Simulation summary

According to rev-vdW-DF2, the (010) surface of TiPdSi2 [P21/m] (7.0 Å film) (remark: doubtful: it includes the strain energy of another functional's geometry) has a surface energy per unit area of 1.58 J/m^2.
At the DFT-PBE level, the (001) face of PdNiGe [P4/nmm, tetragonal] (6.3 Å slab) shows a surface energy per unit area of 1.03 J/m^2.
At the DFT (LDA) level, the (111) surface of Mg3Cd [Pm-3m] (10.0 Å film) shows a surface energy per unit area of 0.63 J/m^2.
At the DFT-PBEsol level, the (11-20) surface of AlB2P3 [P3m1] (8.5 Å film) (remark: doubtful: it includes the strain energy of another functional's geometry) shows a surface energy per unit area of 1.01 J/m^2.
At the optB88-vdW level, the (010) face of zirconium diphosphide [Pnma, orthorhombic] (3.5 Å slab) (remark: doubtful: it includes the strain energy of another functional's geometry) shows a surface energy per unit area of 1.27 J/m^2.
According to SevenNet-0 (machine-learned potential), the (110) surface of B2 RuAl [Pm-3m] (8.4 Å film) has a surface energy per unit area of 2.34 J/m^2.
According to DFT (LDA), the (110) face of rock salt scandium nitride [Fm-3m, cubic] (6.3 Å slab) (remark: doubtful: it includes the strain energy of another functional's geometry) has a surface energy per unit area of 2.90 J/m^2.
According to DFT (LDA), the (110) face of CsTlClI [P4mm, tetragonal] (13.7 Å slab) (remark: doubtful: it includes the strain energy of another functional's geometry) has a surface energy per unit area of 0.13 J/m^2.
According to PW91, the (110) face of zinc blende boron nitride (5.1 Å slab) (remark: doubtful: it includes the strain energy of another functional's geometry) has a surface energy per unit area of 2.71 J/m^2.
At the rev-vdW-DF2 level, the (110) face of osbornite (titanium nitride) (4.5 Å slab) (remark: doubtful: it includes the strain energy of another functional's geometry) shows a surface energy per unit area of 3.19 J/m^2.
According to DFT-PBEsol, the (11-20) face of ScCu2GaO4 [P-3m1, trigonal] (4.6 Å slab) has a surface energy per unit area of 1.12 J/m^2.
At the PET-OMAD-S (machine-learned potential) level, the (11-20) face of wurtzite cadmium telluride [P63mc, hexagonal] (9.4 Å slab) shows a surface energy per unit area of 0.22 J/m^2.
When Si3N4 (phase not stated) is measured, the mean surface energy is 1.8 J/m² (powder, clean, not oxidised). At the DFT-PBEsol level, the (0001) face of beta-silicon nitride (4.4 Å slab) (remark: doubtful: it includes the strain energy of another functional's geometry) shows a surface energy per unit area of 3.03 J/m^2.
At the SevenNet-0 (machine-learned potential) level, the (010) face of PtPdSi2 [Pmc21, orthorhombic] (18.0 Å slab) shows a surface energy per unit area of 1.28 J/m^2.
According to DFT-PBE, the (11-20) surface of Ge2SiC [P3m1] (5.4 Å film) has a surface energy per unit area of 0.83 J/m^2.
According to MEAM (force field), the (10-10) face of LiMg2 [R32, rhombohedral] (7.9 Å slab) has a surface energy per unit area of 0.67 J/m^2.